| compound | symmetry | functional | result |
|---|---|---|---|
| FeCo2Al8 | Immm | r²SCAN | states at the Fermi level 0.19 per eV per atom |
| ScRh3 | I4/mmm | r²SCAN | width of hyperbolic range 0.00 eV; mean interband ε2 from 800 to 2500 nm 70 |
| Cs2KMn3F12 | C2/c | r2SCAN+U | electron density of states mass 12 m_e; effective density of conduction states at 300 K 1e+21 per cm³; distance to the next conduction band of its spin 0.00 eV; distance to the conduction bottom of the other spin 1.84 eV; hole mass 3.6 m_e; hole density of states mass 3.7 m_e |
| HfNbIn2 | P4/mmm | r²SCAN | electrons per atom (filled shells, In 5p) 2.2; band centre from the Fermi level (filled shells, In 5p) -3.38 eV |